First-principles data

RPBE predicts that W diffusion along the coincidence interface of Ru(0001) with Si-terminated 3C-SiC(111) (matched at 4:3 surface cells, rotated by 30°, SiC strained by 1.4% and 1.4%) (remark: the same calculation in r2SCAN missed its lab check; an idealized interface) has a Q = E_f + Em along [2-1-10] (E_f = 0 if no defect must form) of 4.15 eV, a Q = E_f + Em along [01-10] (E_f = 0 if no defect must form) of 4.15 eV, an activation energy difference relative to bulk diffusion, along the easiest direction of -0.75 eV and an activation energy of the triple product sδD_gb minus that of bulk diffusion (easiest direction) of -1.03 eV. DFT (r2SCAN) gives Mg diffusion in bulk hcp Ru (remark: this method missed its lab check) an activation energy of diffusion, Ea, with any defect formation energy included of 4.90 eV. RPBE predicts that diffusion of Ru within the plane of the Σ3 (111)/[1-10] symmetric tilt GB of FCC Rh (remark: the same calculation in r2SCAN missed its lab check) has a Q = E_f + Em along [1-10] (E_f = 0 if no defect must form) of 3.29 eV and a Q = E_f + Em along [11-2] (E_f = 0 if no defect must form) of 3.29 eV. DFT-PBEsol gives GB diffusion of C in the Σ5 (210)[001] symmetric tilt GB of fcc Ir (remark: the same calculation in r2SCAN missed its lab check) a Q = E_f + Em along [001] (E_f = 0 if no defect must form) of 1.04 eV, a Q = E_f + Em along [1-20] (E_f = 0 if no defect must form) of 1.46 eV, an activation energy difference relative to bulk diffusion, along the easiest direction of -0.70 eV and an activation energy of the triple product sδD_gb minus that of bulk diffusion (easiest direction) of -2.41 eV. DFT-PBEsol gives N diffusion along the coincidence interface of Mo(110) with TiN(001) (lattices matched 12:10 by surface cells, in-plane rotation 26.2°, TiN lattice strained to fit by -1.9% and -4.1%) (remark: the same calculation in r2SCAN missed its lab check; an idealized interface) a Q = E_f + Em along [-111] (E_f = 0 if no defect must form) of 1.67 eV, a Q = E_f + Em along [1-12] (E_f = 0 if no defect must form) of 1.68 eV, an activation energy difference relative to bulk diffusion, along the easiest direction of 0.88 eV and an activation energy of the triple product sδD_gb minus that of bulk diffusion (easiest direction) of -1.40 eV. RPBE predicts that diffusion of Si within the plane of the Σ3 (111)/[1-10] symmetric tilt GB of FCC Al (remark: the same calculation in r2SCAN missed its lab check) has a Q = E_f + Em along [1-10] (E_f = 0 if no defect must form) of 1.04 eV, a Q = E_f + Em along [11-2] (E_f = 0 if no defect must form) of 1.04 eV, an activation energy difference relative to bulk diffusion, along the easiest direction of -0.07 eV and an activation energy of the triple product sδD_gb minus that of bulk diffusion (easiest direction) of -0.09 eV. DFT-PBEsol gives Co diffusion along the coincidence interface of Cu(111) with N-terminated wurtzite AlN(000-1) (lattices matched 13:9 by surface cells, in-plane rotation 13.9°, AlN lattice strained to fit by -2.2% and -2.2%) (remark: the same calculation in r2SCAN missed its lab check; an idealized interface; may depend on the cell's width; the cell's two interfaces act on each other across the thin layer) a Q = E_f + Em along [-101] (E_f = 0 if no defect must form) of 0.83 eV, a Q = E_f + Em along [1-21] (E_f = 0 if no defect must form) of 0.83 eV, an activation energy difference relative to bulk diffusion, along the easiest direction of -1.53 eV and an activation energy of the triple product sδD_gb minus that of bulk diffusion (easiest direction) of -1.56 eV. DFT (r2SCAN) predicts that Co diffusion along the Ru(0001)/N-terminated TiN(111) coincidence interface (lattices matched 16:13 by surface cells, in-plane rotation 13.9°, TiN lattice strained to fit by 0.3% and 0.3%) (remark: this method missed its lab check; an idealized interface) has a Q = E_f + Em along [2-1-10] (E_f = 0 if no defect must form) of 2.97 eV, a Q = E_f + Em along [01-10] (E_f = 0 if no defect must form) of 2.97 eV, an activation energy difference relative to bulk diffusion, along the easiest direction of -1.83 eV and an activation energy of the triple product sδD_gb minus that of bulk diffusion (easiest direction) of -2.41 eV.